Within r2SCAN, Ta<sub>3</sub>Nb<sub>4</sub> (I4/mmm) ((110) in-plane biaxial strain of +1.5%, no out-of-plane cell relaxation) is found to have a mean distance to the nearest neighbour of 2.873 Å, a shortest distance from Nb to its first shell of neighbours of 2.867 Å and a longest distance from Nb to its first shell of neighbours of 2.910 Å.